First-principles data

1. monoclinic HfO2 (P21/c), In on Hf's site next to Lu on Hf's site, charge -1, spin 1/2, about C1 symmetry, nucleus: O with 2 Hf at 2.00 to 2.09 Å and 1 Lu at 2.15 Å, 2.83 Å from the atom with the most spin: r²SCAN on HSE06 geometries (remark: this charge is never the stable one) C_Q(¹⁷O) 1.13 MHz, spin density integrated over the atom's Voronoi cell 0.034 electrons
2. theta-alumina (C2/m), Ga-for-Al substitution paired with an O vacancy, charge +1, spin 1/2, on the Al site with 4 O at a mean 1.77 Å and the O site with 3 Al at a mean 1.83 Å, about Cs symmetry, nucleus: O with 3 Al at 1.77 to 1.89 Å, 3.39 Å from the atom with the most spin, mean of 2 alike: r²SCAN on HSE06 geometries (remark: this charge is never the stable one) C_Q(¹⁷O) 3.45 MHz, spin density integrated over the atom's Voronoi cell 0.015 electrons